| Formula | Space group | System | lab value | Method | Remark | Ionization potential [eV] |
|---|---|---|---|---|---|---|
| 3C-CSi | - | (110) surface plane, slab thickness 13.9 Å, H-passivated | - | LDA | - | 5.21 |
| ZrSn2Se6 | C2/m | sheet, 1 layer | - | r2SCAN+rVV10 | - | 6.21 |
| Al₅InN₆ | #12 | (010) surface plane, 8.9 Å slab | - | r2SCAN | - | 4.60 |
| As4S3Se3 | Cm | sheet, 2 layers | - | PBE+D4 | doubtful | 5.23 |
| CdZnTe2 | P3m1 | (11-20) surface, 9.0 Å film | - | HSE06@PBE | - | 5.87 |
| SnGe | F-43m | (110) surface, 4.3 Å film, hydrogen-capped | - | PBEsol | - | 4.87 |
| ordered Zr₀.₅Ti₀.₅PCl | #6 | 2D form, 2-layer stack | - | r2SCAN+D3(BJ) | doubtful | 6.71 |
| ordered Sn₀.₅Ge₀.₅Se₀.₅Te₀.₅ | #160 | (112̄0) surface plane, 8.4 Å slab | - | WC | - | 4.65 |
| 4H-ZnSe | P63mc | (10-10) surface, 10.3 Å film | ZnSe (F-43m): ionisation energy = 6.7 eV (approximate value) | r2SCAN | - | 5.81 |
| BiCdClO₂ | #11 | 2D form, 2-layer stack | - | HSE06@PBE | - | 7.93 |
| MgSe₃Zn₂ | #156 | (112̄0) surface plane, 4.1 Å slab | - | HSE06 | - | 6.55 |
| Ga2TeS | - | sheet | - | r2SCAN | doubtful | 5.57 |